Simulation summary

With r2SCAN ΔSCF on r2SCAN+rVV10 geometries, we obtain for an N atom (in C8H23HfN4; bonded to H, N and Hf; accepting an H bond from O) of the adsorbed product of the step O-Hf(NEtMe)3* + Me2NNH2 → O-Hf(NEtMe)2(NHNMe2)* + HNEtMe (earlier: Hf(NEtMe)4 binds at O-H and loses NEtMe as HNEtMe) on α-cristobalite SiO2(101) slab with single (Q3) silanols at a coverage of 4.9 nm⁻² (adsorbed at an areal density of 0.61/nm²) (remark: not checked against measurements; the product may have lower forms) a core-level N 1s binding-energy shift (relative to N bonded to 2 H and N in gaseous Me2NNH2) of -1.84 eV, an initial-state part of the N 1s shift (relative to N bonded to 2 H and N in gaseous Me2NNH2) of 0.04 eV and a final-state (screening) part of the N 1s shift (relative to N bonded to 2 H and N in gaseous Me2NNH2) of -1.88 eV.